Calculated properties

According to r2SCAN+rVV10, the band of the torsion of OH bonded to Si (one mode per cell) at the reacting site after the step O-H* + Hf(NEtMe)4 → O-Hf(NEtMe)3* + HNEtMe on dimerized Si(100)-(2×1) slab with one Si–OH and one Si–H bond per dimer (all Si–OH on the same side of the row) (computational cell 1.2 nm² in area) (remark: not checked against measurements; the product may have lower forms) has an IR intensity per cell with the field normal to the surface of 0.3 km/mol.
According to RPBE, a Rh substitutional in body-centered cubic niobium metal (remark: the same calculation in PBEsol missed its lab check) has an Ω$_{rel}$ of -5.4 Å^3, a slope of the defect formation energy versus biaxial strain in the (110) plane (tensile positive) of 29 meV/% and a slope of defect formation energy vs. axial tensile strain, uniaxial stress in the [100] direction of 16 meV/%.
At the r2SCAN+rVV10//rev-vdW-DF2 level, the reaction Hf(CH3)2Cp2(g) + 1/2 Si2H6(g) → HfSi(s) + 2 CpH(g) + 1/2 C2H4(g) + 1/2 H2(g) + CH4(g) (remark: this method missed its lab check, putting depositions too far uphill) shows a reaction energy (electronic) of 0.62 eV, a reaction Gibbs energy at 200 °C with all gaseous species at partial pressures of 1 bar of -0.91 eV, a reaction Gibbs energy at 300 °C with all gaseous species at partial pressures of 1 bar of -1.23 eV and a reaction Gibbs energy at 400 °C with all gaseous species at partial pressures of 1 bar of -1.54 eV.
According to r2SCAN+rVV10 on rescaled PBEsol geometries, the ledge along [010] on the (100)-oriented surface of Pt (platinum) in #225 (not reconstructed, height of one monolayer) (remark: not checked against measurements; fitted to a few narrow terraces) has a step-step interaction coefficient A (energy per unit length A/w², terrace width w) of 571 meV Å.
According to r²SCAN, Pd in an interstitial position in alpha-quartz germanium oxide (remark: the spin is unsure; a lower state may be missing) has a Pd site-projected magnetic moment inside the PAW augmentation sphere, defect charge +1 of 0.82 μ_B and a Pd site-projected magnetic moment inside the PAW augmentation sphere, defect charge -1 of 0.59 μ_B.
At the r2SCAN + T-matrix and Boltzmann transport level, a Co atom occupying a B lattice site in c-boron nitride (charge state 0, 2 unpaired spins, defect concentration 1e20 cm⁻³) (remark: this method missed its lab check; leaves out scattering by the defect's spin or reorientation; rough, as its electronic state depends on the k-points; the force constants are rough) shows a κ$_L$ (300 K, boundary MFP 20 nm) of 52.9 W/(m·K), a κ$_L$ (300 K, boundary MFP 100 nm) of 116 W/(m·K) and a κ$_L$ (300 K, boundary MFP 1000 nm) of 181 W/(m·K).
According to TASK, an O vacancy with added S near the interface of amorphous Al2O3 on β-Ga2O3(-201) (1.1 Å into the amorphous Al2O3 from interface 1) (remark: one site in one model; the glass itself may hold the carrier; the passivant doesn't stay bonded at the defect; includes a wider rearrangement of the stack; the same calculation in HSE06 missed its lab check) has a (+4/+2) charge transition level above the VBM of β-Ga$_2$O$_3$ of 0.79 eV.
According to r²SCAN, a F atom occupying a Te lattice site in cubic cadmium(II) telluride (lowest-energy configuration for each charge state) (remark: not checked against measurements) has a V$_{rel}$ (q = +1, E$_F$ = VBM) of 4.6 Å^3, a V$_{rel}$ (q = +1, E$_F$ = CBM) of 17.3 Å^3, a (dE_f/dε_∥)_min over orientations, (001) biaxial strain, tension positive, q = +1, E$_F$ = E$_{VBM}$ of -20 meV/%, a max. slope of formation energy vs. (001) biaxial tensile strain across orientational variants of the defect, q = +1, E$_F$ = VBM of 17 meV/%, a dE_f/dε for uniaxial stress ∥ [110] (ε > 0 in tension, q = +1, E$_F$ = E$_{VBM}$, min. over orientations) of -15 meV/% and a maximum strain derivative of the defect formation energy over orientations, uniaxial tension along [110], charge state +1, Fermi level at the VBM of 32 meV/%.
At the HISS level, the vacancy–P complex (v$_{Ge}$–P$_{Si}$) in zinc-blende SiGe (ordered alloy, total magnetic moment 1 μB for q = 0 and 0 μB for q = -1) (remark: the same atoms are lower as another defect; such values missed their lab check) shows a Franck–Condon energy E$_{FC}$ in final charge state 0, from the ground-state geometry of initial charge state -1 of 0.39 eV, a Huang–Rhys S of the final charge state 0 after a vertical transition at the geometry of charge state -1 of 26, an effective mode energy in charge state 0, one-dimensional 0/-1 configuration coordinate of 15 meV, a Franck–Condon energy E$_{FC}$ in final charge state -1, from the ground-state geometry of initial charge state 0 of 0.39 eV, a Huang–Rhys S of the final charge state -1 after a vertical transition at the geometry of charge state 0 of 24 and an effective mode energy in charge state -1, one-dimensional 0/-1 configuration coordinate of 17 meV.
According to optB88-vdW//rev-vdW-DF2, the bimolecular surface step Ni(tmeda)Cl$_2$* + Si* → Ni(tmeda)Cl* + SiCl* on Ni(111) (tmeda: tetramethylethylenediamine) (remark: the same calculation in rev-vdW-DF2 missed its lab check; the path may rise further; only an estimate, as no saddle converged; the top lies below the separated reactants or products) has an activation energy relative to the separately adsorbed reactants of -0.09 eV.
According to r2SCAN on HSE06 geometries, a F atom occupying an O lattice site in ZrSiO$_4$ (zirconium orthosilicate) in #141 (charge 0, spin 1/2, about Cs symmetry, nucleus: Si with 4 O at 1.63 to 1.64 Å, 3.65 Å from the atom with the most spin) (remark: this charge is never the stable one) has an integrated spin magnetization in the atom's Voronoi volume of 0.003 electrons.
At the r2SCAN+rVV10 with HSE06 band edges level, a Sc atom occupying a Mo lattice site in α-molybdenum(IV) telluride (remark: less sure for a partly filled d or f shell; this method missed its lab check) shows an acceptor level (0/1-) above E$_v$ of 0.49 eV, an acceptor level (0/1-) below E$_c$ of 0.69 eV, a double acceptor level (1-/2-) above E$_v$ of 0.82 eV and a double acceptor level (1-/2-) below E$_c$ of 0.37 eV.
According to HSE06+D3(BJ)//r2SCAN+rVV10, a single Pt adatom on β-Si3N4(10-10) with 4.5 NH2 and 4.5 NH per nm² (unreacted adsorbed state) (remark: the same calculation in r2SCAN+rVV10 missed its lab check; an atom lies within the surface) has an energy released on adsorbing a free atom from vacuum (positive if exothermic) of 2.69 eV.
At the RPBE//r2SCAN+rVV10 level, the reaction O-H* + O-TiBr3* → (O)2TiBr2* + HBr (later ligand exchange; following O-H* + TiBr4 → O-TiBr3* + HBr; the grafted Ti is bonded to one O and one OH of the surface) on amorphous SiO2 with 4.1 OH per nm² (1.45 nm² cell) (remark: r2SCAN+rVV10 missed its lab check on barriers; one patch of a glass that a learned potential made) shows an activation energy barrier (E$_a$) of 0.50 eV and a reverse activation barrier measured from the adsorbed final state of 0.51 eV.
According to r2SCAN+rVV10, the reaction N2H4(g) + H* → N2H3* + H2(g) (exchange with a surface group; the molecule's H atom bonds to the surface group's H atom, and the rest of the molecule stays on the surface) at a surface Al atom on H-covered AlN(0001) (three in four outer atoms covered by H, A = 1.00 nm²) (remark: not checked against measurements; includes a rearrangement of the surface) has a reactant E$_{ad}$ (negative for exothermic adsorption) of -3.57 eV.
According to r2SCAN+rVV10, the reaction Al(CH3)2* → AlCH3* + CH3* (decomposition of an adsorbed fragment; the group's CH3 moves to a surface Al atom that is bonded to its site, and its Al atom bonds to a surface As atom that is two bonds from its site) at two bonded surface atoms (Al-CH3 and As-Al(CH3)2) on AlAs (110) surface, otherwise clean (slab model with a 1.36 nm² lateral cell) (remark: the surface rearranged as it relaxed) has a R(C-Al) in the transition-state geometry, new bond of 1.98 Å, a R(Al-As) in the transition-state geometry, new bond of 3.80 Å, a TS bond length of the Al–C bond that is cleaved of 3.11 Å and a lower bound on the imaginary frequency of the transition state of 32 cm^-1.
At the harmonic transition-state theory on optB88-vdW//rev-vdW-DF2 level, the bond-breaking step P(CH$_3$)$_3$* → P(CH$_3$)$_2$* + CH$_3$* on η2-CuAl(001) (b < c < a) terminated in Al/Cu (remark: the same calculation in rev-vdW-DF2 missed its lab check on barriers) shows a log10 of the rate constant of the forward reaction in s⁻¹ at 200 °C of -3.8, a log10 of the rate constant of the forward reaction in s⁻¹ at 300 °C of -0.7, a log10 of the rate constant of the forward reaction in s⁻¹ at 400 °C of 1.4, a log10 of the reverse rate constant in s⁻¹ at 300 °C, per site at unit coverages of -7.5 and a log10 of the reaction probability per gas-surface collision at 300 °C of -5.2.
At the r²SCAN level, an excess V atom in non-crystalline Ta$_{50}$Si$_{20}$N$_{30}$ (optimized from starting points in the largest free-volume pockets, avg. over sites) (remark: this method missed its lab check; a learned potential made the glass; single hops understate the barrier to diffusion) shows an activation energy of the lowest-barrier elementary jump of 1.55 eV.
At the rev-vdW-DF2//r2SCAN+rVV10 level, the reaction La(C2H5)3* → La vacancy + La(C2H5)3(g) at a top La atom (originally bonded to 8 Cl) on (10$\bar{1}$0)-oriented LaCl$_3$ surface (periodic surface cell, 1.96 nm² in area) (remark: not checked against measurements) shows an E$_{des}$ of the etch product of 3.60 eV.
According to HSE06 on r2SCAN+rVV10 geometries, t-phase Hf$_{0.75}$Zr$_{0.25}$O$_2$ (P42/nmc) with 6.25% Gd (cation-site basis) and 1.56% compensating O vacancies (O-site basis) (zero pressure, one Hf$_{23}$Zr$_7$Gd$_2$O$_{63}$ SQS) (remark: not checked against measurements; 4f levels left out) has a top of the occupied states relative to that of the polar Pca2_1 phase, anion-aligned of -0.06 eV and a CBO with respect to the polar Pca21 phase, aligned at the anions of 0.82 eV.
At the HSE level, the O–Si complex (O$_{i}$–Si$_{Hf}$) in HfZrO$_4$ (hafnium zirconate) in #7 (polar orthorhombic phase, Hf and Zr in alternate (001) planes, charge -1, spin 1/2, about C1 symmetry, nucleus: Hf with 7 O at 2.04 to 2.22 Å, 3.42 Å from the atom with the most spin) (remark: this charge is never the stable one) shows an integrated spin magnetization in the atom's Voronoi volume of 0.003 electrons and an atomic d spin population ρ$_d$ (PAW sphere) of 0.001 electrons.
According to r²SCAN, an O atom (bonded to 2 In and 2 Zn; 3.68 Å from the defect) at an O vacancy holding two H (charge +2; as one H on metal and a hydroxyl; the missing O was bonded to 1 Ga and 2 Zn; nearest metals Ga at 1.9 Å, Zn at 2.0 Å, Zn at 2.5 Å, Ga at 3.3 Å and Zn at 3.4 Å) in amorphous In-Ga-Zn-O (In:Ga:Zn = 1:1:2) (remark: such values missed their lab check; a learned potential made the glass) has a ¹⁷O NMR quadrupolar coupling parameter C_Q of 3.38 MHz and a η$_Q$ of 0.61.
At the PBEsol ΔSCF on r2SCAN+rVV10 geometries level, an N atom (bonded to 2 C and Si, and to Ta of the surface; one of 2 alike) of intact adsorbed SiMe2(NMe2)2 on clean (110) surface of tantalum (surface coverage 0.81 nm⁻²) (remark: not checked against measurements; at best metastable, as a reacted form is lower) shows a N 1s CLS (reference: N bonded to 2 C and Si in gaseous BDMADMS, adsorbate-free surface WF added) of 1.14 eV.
According to HSE, a regular Ge-Ge bond near the interface of GeO$_2$ on Ge(001) after nitridation of the GeO$_2$, with 2 H atoms added (1.1 Å deep in Ge, measured from interface 2) (remark: one site in one model; the passivant doesn't stay bonded at the defect; its depth differs with its charge) has a net magnetic moment (spin only) in charge state +3 of 1 μ_B and a maximum on-site spin moment from Hirshfeld partitioning, on Ge, charge state +3 of 0.41 μ_B.